gas-phase reaction SiCl(CH3)3 + Si(OH)(OSiH3)3 → Si(OH)(CH3)3 + SiCl(OSiH3)3, second reactant: a molecular model of a lone silanol; surface modeled: silica by ωB97M-V//ωB97X-D3(BJ) (remark: not checked against measurements) → Gibbs free energy change for the reaction at 100 °C and 1 bar 21.8 kJ mol⁻¹, Gibbs free energy change for the reaction at 200 °C and 1 bar 21.7 kJ mol⁻¹, Gibbs free energy change for the reaction at 300 °C and 1 bar 21.6 kJ mol⁻¹, Gibbs free energy change for the reaction at 400 °C and 1 bar 21.5 kJ mol⁻¹